| compound | symmetry | case | theory | remark | result |
|---|---|---|---|---|---|
| amorphous gallium-zinc oxide (2:1 Ga:Zn) | - | O atom (neighbours Ga at 1.90 Å (which has 4 O), Ga at 1.91 Å (4 O), Ga at 1.92 Å (4 O)), defect-free, melt-quenched sample 7, broadened by 1 eV, energy scale aligned to the experimental peak of ZnO | r2SCAN with a full core hole | such values missed their lab check; a learned potential made the glass | onset energy of the oxygen K-edge NEXAFS spectrum at the 0.25 Mb level 533.16 eV; center of mass of the O K-edge XAS spectrum between 528 and 548 eV 538.43 eV; O K-edge absorption peak energy (single peak) 534.7 eV |
| freestanding (111) film of cubic-phase CeO₂ (fluorite, space group Fm-3m) with a thickness of 5 cation layers | - | 51 Å² surface cell, 3 NH₃ added to each of the top and bottom faces | PBEsol on r2SCAN+rVV10 geometries | not checked against measurements; some molecules are loosely bound and turn easily; sensitive to the arrangement of H | vacuum-level difference ΔE_vac between the two sides (absolute value) 0.01 eV |
| zinc-blende boron nitride | - | substitutional C impurity at the B site next to a substitutional Mg impurity at the B site, charge 0, atom: N with 1 C at 1.43 Å, 2 B at 1.55 Å and 1 Mg at 1.84 Å, 1.4 Å from the defect | PBEsol ΔSCF on r2SCAN geometries | such values missed their lab check | EB(N 1s) − EB(N 1s, perfect crystal) -0.09 eV |
| S/CoSi₂(111) (Si-Co-Si trilayer termination) at 16.4 S nm⁻², from the clean surface | - | removal of one surface atom as SiS(g), 1.10 nm² supercell | rev-vdW-DF2//r2SCAN+rVV10 | not checked against measurements; a rebuilt layer, which a real surface needn't reach; an upper bound; may include the layer's own relaxation | energy cost of removal at the easiest site found, with any ligands abstracted from the surface 3.29 eV |
| zinc-blende silicon carbide | - | substitutional Zn impurity at the Si site, 3C polytype, charge +1, spin 3/2, about Td symmetry, nucleus: Si with 4 C at 1.87 to 1.89 Å, 1.87 Å from the atom with the most spin, mean of 12 alike | r2SCAN on HSE06 geometries | the isotropic part lacks core polarization | isotropic part of the ²⁹Si hyperfine tensor 6.96 MHz; anisotropic ²⁹Si hyperfine constant b (A∥ = a + 2b) -0.51 MHz |
| α-cristobalite SiO2(101) with 4.9 single silanols per nm² | - | gain peak (mostly the O-H stretch of hydrogen-bonded OH bonded to Si) in the infrared difference spectrum (after less before, reacting groups only, field normal to the surface, 20 cm-1 line width) of the step O-MoCl4* + N2H4 → O-MoCl3(NHNH2)* + HCl (earlier: MoCl5 binds at O-H and loses Cl as HCl), 1.6 nm² cell | r2SCAN+rVV10 | not checked against measurements; the product may have lower forms | ΔIIR gained per cell (equal-height single line) 270 km/mol |
| a-In–Ga–Zn–O with cation ratio In:Ga:Zn = 1:3:6 | - | Zn atom (bonded to 4 O; 3.92 Å from the defect) at an O vacancy with one H 4.2 Å away (charge -1; as H on metal; the missing O was bonded to 1 Ga and 3 Zn; the metals nearest to the vacant site are Zn at 1.4 Å, Zn at 1.4 Å, Zn at 1.6 Å, Zn at 3.4 Å and Zn at 3.4 Å) | r²SCAN | not checked against measurements; a learned potential made the glass; metals trap two of the electrons, and in HSE06 such forms are almost never as stable as charge +1; without the cell's charged background, about 0.2 eV higher per unit of positive charge; with the core hole its sign may differ | Zn 1s binding energy shift in the initial-state approximation, relative to the Zn mean in the pristine film -0.02 eV; change in the atom's initial-state Zn 1s binding energy on introducing the defect -0.13 eV |
| Al adatom (on Se face) on free-standing Janus 2H-WSSe monolayer | - | - | HSE | such values missed their lab check | trap level Et − Ev (0/+) 1.56 eV; trap depth Ec − Et (0/+) 0.68 eV; defect level ε(+1/0) with respect to the vacuum level -4.26 eV; trap level Et − Ev (-/0) 2.45 eV; trap depth Ec − Et (-/0) -0.21 eV; defect level ε(0/-1) with respect to the vacuum level -3.36 eV |
| indium gallium zinc oxide | #160 | substitutional B impurity at the In site, q=+3, 1 unpaired electron, B off its site, ordered cell | HSE | - | smallest eigenvalue of the on-site force-constant matrix of B 23.4 eV/Å²; middle eigenvalue of the on-site force-constant matrix of B 26.5 eV/Å²; largest eigenvalue of the on-site force-constant matrix of B 29.1 eV/Å² |
| pristine Ir(111) | - | band of the C-H stretch of CH bonded to two C, Ir and Pt (2 modes per cell) at the reacting site after the step Pt(MeCp)Me3 → C9H15Pt* + H* (Pt(MeCp)Me3 dissociates at a C-H bond of the ring's methyl), 1.0 nm² surface cell | rev-vdW-DF2 | the product may have lower forms | ⟨d⟩ of the stretching bonds 1.094 angstrom |
| sapphire (aluminum oxide) | - | substitutional Co impurity at the Al site, charge -2, spin 1, about C3 symmetry, nucleus: Al with 6 O at 1.78 to 2.00 Å, 3.56 Å from the atom with the most spin, mean of 3 alike | r2SCAN on HSE06 geometries | the isotropic part lacks core polarization | isotropic ²⁷Al HFCC 1.02 MHz; axial part b of the aluminum-27 hyperfine interaction (A∥ = A_iso + 2b) 0.42 MHz |
| zinc-blende SiGe | - | Zn interstitial defect, an ordered alloy, charge +1, spin 1/2, about Td symmetry, nucleus: Ge with 4 Si at 2.40 to 2.47 Å and 1 Zn at 2.83 Å, 2.83 Å from the atom with the most spin, mean of 6 alike | r2SCAN on HSE06 geometries | - | N↑ − N↓ in the atom's Voronoi cell 0.012 electrons |